Computed values

Task: estimate the PBEsol result for As(i)⁰ in zinc blende InAs in F-43m (calculated in a cell of 32 atoms).
Answer: largest displacement magnitude among host-lattice atoms 1.375 Å

Task: estimate the PBE+D3(BJ) result for Cu(i)⁰ in 1T-TiSe2 in P-3m1 (biaxial ε_∥ = -3.6% on (0001), 27 atoms/cell).
Answer: largest displacement magnitude among host-lattice atoms 0.091 Å

Task: estimate the PBE result for O(i)⁰ in SrHfCu2Sb4 (strontium hafnium copper antimonide) in P4mm (calculated in a cell of 32 atoms).
Answer: largest displacement magnitude among host-lattice atoms 0.424 Å

Task: estimate the r2SCAN result for Zr(i)⁰ in ZrGeO4 in P4/nbm (calculated in a cell of 24 atoms).
Answer: largest displacement magnitude among host-lattice atoms 2.781 Å

Q: What does PBE+D3(BJ) give for a neutral H interstitial in 1T-PtSe2 in P-3m1 (27-atom cell)?
A: The largest displacement magnitude among host-lattice atoms is 0.456 Å.

Q: What does PBEsol give for Ga(i)⁰ in GaAlN2 (gallium aluminum nitride) in P3m1 (calculated in a cell of 32 atoms)?
A: The largest displacement magnitude among host-lattice atoms is 0.754 Å.

Task: estimate the PBE result for In(i)⁰ in InAlN2 (indium aluminum nitride) in Pmn21 (calculated in a cell of 32 atoms).
Answer: largest displacement magnitude among host-lattice atoms 1.333 Å

Task: estimate the PBEsol result for As(i)⁰ in CuPt-ordered In2PAs (calculated in a cell of 28 atoms).
Answer: largest displacement magnitude among host-lattice atoms 1.060 Å

Task: estimate the PBEsol result for N(i)⁰ in Al2NP in R3m (biaxially strained by -1.5% in the (0001) plane (ordered-cell indices), supercell of 28 atoms).
Answer: largest displacement magnitude among host-lattice atoms 1.048 Å

Task: estimate the r2SCAN result for a neutral Li interstitial in MgPbSeTe in R3m (28-atom cell).
Answer: largest displacement magnitude among host-lattice atoms 0.259 Å

Q: What does PBEsol give for H(i)⁰ in Sn2GeSi5 in Pmm2 (calculated in a cell of 32 atoms)?
A: The largest displacement magnitude among host-lattice atoms is 0.611 Å.

Q: What does PBEsol give for V(O)⁰ in Zn2SiO4 phase II (calculated in a cell of 28 atoms)?
A: The largest displacement magnitude among host-lattice atoms is 0.342 Å.

Q: What does PBEsol give for N(i)⁰ in ZnAl3C3 (zinc aluminum carbide) in R3m (calculated in a cell of 28 atoms)?
A: The largest displacement magnitude among host-lattice atoms is 0.460 Å.

Q: What does PBE+D3(BJ) give for a neutral H interstitial in Ta2W2Se5Te3 in P3m1 (36-atom cell)?
A: The largest displacement magnitude among host-lattice atoms is 0.052 Å.

Task: estimate the PBE result for Ge(i)⁰ in PbGe7 (lead germanide) in P3m1 (calculated in a cell of 32 atoms) (remark: doubtful: the result may have an error that comes from the set-up or the analysis).
Answer: largest displacement magnitude among host-lattice atoms 3.967 Å

Q: What does r2SCAN give for Hg(i)⁰ in MgHgTe2 (magnesium mercury telluride) in R3m (calculated in a cell of 28 atoms)?
A: The largest displacement magnitude among host-lattice atoms is 0.267 Å.

Q: What does r2SCAN give for H(i)⁰ in ThB6 (thorium boride) in Pm-3m (calculated in a cell of 28 atoms)?
A: The largest displacement magnitude among host-lattice atoms is 0.044 Å.

Q: What does rVV10 give for Ge(i)⁰ in orthorhombic GeSe (calculated in a cell of 32 atoms)?
A: The largest displacement magnitude among host-lattice atoms is 0.617 Å.

Q: What does PBEsol give for H(i)⁰ in diamond cubic Si in Fd-3m (calculated in a cell of 32 atoms)?
A: The largest displacement magnitude among host-lattice atoms is 0.435 Å.

Q: What does PBE+D3(BJ) give for F(i)⁰ in SnSSe in P3m1 (calculated in a cell of 24 atoms)?
A: The largest displacement magnitude among host-lattice atoms is 0.699 Å.

Q: What does rev-vdW-DF2 give for Cu(i)⁰ in W2Mo2Se5Te3 in P3m1 (calculated in a cell of 36 atoms)?
A: The largest displacement magnitude among host-lattice atoms is 0.179 Å.

Q: What does r2SCAN give for Cd(i)⁰ in Cd3Hg3STe5 in Cm (calculated in a cell of 36 atoms)?
A: The largest displacement magnitude among host-lattice atoms is 3.066 Å.

Q: What does r2SCAN give for H(i)⁰ in GeSi5N8 in I-4 (calculated in a cell of 56 atoms) (remark: doubtful: a missing or small moment may come from starting with too little spin, or none)?
A: The largest displacement magnitude among host-lattice atoms is 0.271 Å.

Task: estimate the PBE result for H(i)⁰ in Hf2CS in R-3m (calculated in a cell of 28 atoms).
Answer: largest displacement magnitude among host-lattice atoms 0.269 Å